At the HSE06 on r2SCAN geometries level, a Ga atom (neighbours O at 1.83 and 1.86 Å; H at 1.73 Å; nearest metal Zn at 3.00 Å; 1.73 Å from the defect) with the most spin in its sphere at an O vacancy holding one H (charge 0; as H on metal; the missing O was bonded to 1 Ga and 2 Zn; nearest metals Zn at 1.6 Å, Zn at 1.8 Å, Ga at 2.2 Å, Zn at 3.3 Å and Ga at 3.3 Å) in low-density amorphous InGaZnO4 (5.53 g/cm³) (remark: not checked against measurements; a learned potential made the glass; this method's Ga and In couplings were 30 to 70% too small in two measured radicals; the isotropic part lacks core polarization; this form is never the stable one in HSE06) shows a ⁶⁹Ga isotropic HFC constant of 3327 MHz, a smallest-magnitude principal value of the ⁶⁹Ga hyperfine tensor of 3242 MHz, a ⁶⁹Ga hyperfine coupling Ayy (intermediate-magnitude principal value) of 3247 MHz and a ⁶⁹Ga hyperfine principal value (largest in magnitude) of 3491 MHz. At the LAK on r2SCAN geometries level, a Ga atom (neighbours O at 1.84, 1.88, 1.94, 1.95 and 2.30 Å; nearest metal Ga at 2.81 Å; 4.32 Å from the defect) at an O vacancy with one H 3.0 Å away (charge 0; as H on metal; the missing O was bonded to 3 Ga; the metals nearest to the vacant site are Ga at 1.6 Å, Ga at 1.8 Å, Ga at 2.2 Å, Ga at 3.5 Å and Ga at 3.5 Å) in amorphous indium-gallium oxide (1:5 In:Ga) (remark: not checked against measurements; a learned potential made the glass; the isotropic part lacks core polarization; this form is never the stable one in HSE06) shows a ⁶⁹Ga isotropic HFC constant of 68.4 MHz, a smallest-magnitude principal value of the ⁶⁹Ga hyperfine tensor of 65.7 MHz, a ⁶⁹Ga hyperfine coupling Ayy (intermediate-magnitude principal value) of 66.2 MHz and a ⁶⁹Ga hyperfine principal value (largest in magnitude) of 73.3 MHz. At the LAK on r2SCAN geometries level, a Ga atom (neighbours O at 1.81, 1.90, 1.91, 1.94 and 2.15 Å; nearest metal Ga at 2.94 Å; 3.14 Å from the defect) at an O vacancy holding one H (charge 0; as H on metal; the missing O was bonded to 2 Ga and 1 Zn; nearest metals Ga at 1.6 Å, Zn at 2.1 Å, Ga at 2.8 Å, Ga at 3.1 Å and Ga at 3.2 Å) in amorphous gallium-zinc oxide (5:1 Ga:Zn) (remark: not checked against measurements; a learned potential made the glass; the isotropic part lacks core polarization; this form is never the stable one in HSE06) shows a ⁶⁹Ga isotropic HFC constant of 65.9 MHz, a smallest-magnitude principal value of the ⁶⁹Ga hyperfine tensor of 64.7 MHz, a ⁶⁹Ga hyperfine coupling Ayy (intermediate-magnitude principal value) of 65.5 MHz and a ⁶⁹Ga hyperfine principal value (largest in magnitude) of 67.5 MHz. According to HSE06 on r2SCAN geometries, a Ga atom (neighbours O at 1.82, 1.83 and 1.86 Å; nearest metal Zn at 2.98 Å; 1.74 Å from the defect) with the most spin in its sphere at an O vacancy (charge +1; the missing O was bonded to 3 Ga and 1 Zn; nearest metals Ga at 1.7 Å, Ga at 1.9 Å, Ga at 2.3 Å, Zn at 2.4 Å and Ga at 3.1 Å) in amorphous gallium-zinc oxide (1:2 Ga:Zn) (remark: not checked against measurements; a learned potential made the glass; this method's Ga and In couplings were 30 to 70% too small in two measured radicals; the isotropic part lacks core polarization; this form is never the stable one in HSE06) has a ⁶⁹Ga isotropic HFC constant of 799 MHz, a smallest-magnitude principal value of the ⁶⁹Ga hyperfine tensor of 742 MHz, a ⁶⁹Ga hyperfine coupling Ayy (intermediate-magnitude principal value) of 745 MHz and a ⁶⁹Ga hyperfine principal value (largest in magnitude) of 910 MHz. At the HSE06 on r2SCAN geometries level, a Ga atom (neighbours O at 1.81, 1.85 and 1.90 Å; H at 1.58 Å; nearest metal In at 2.95 Å; 1.58 Å from the defect) at an O vacancy holding one H (charge 0; as H on metal; the missing O was bonded to 1 In and 3 Ga; nearest metals Ga at 1.4 Å, Ga at 2.2 Å, In at 2.3 Å, Ga at 2.7 Å and Ga at 3.3 Å) in amorphous indium-gallium oxide (1:2 In:Ga) (remark: not checked against measurements; a learned potential made the glass; it may ionize in a larger cell; this method's Ga and In couplings were 30 to 70% too small in two measured radicals; the isotropic part lacks core polarization; this form is never the stable one in HSE06) shows a ⁶⁹Ga isotropic HFC constant of 854 MHz, a smallest-magnitude principal value of the ⁶⁹Ga hyperfine tensor of 826 MHz, a ⁶⁹Ga hyperfine coupling Ayy (intermediate-magnitude principal value) of 827 MHz and a ⁶⁹Ga hyperfine principal value (largest in magnitude) of 909 MHz.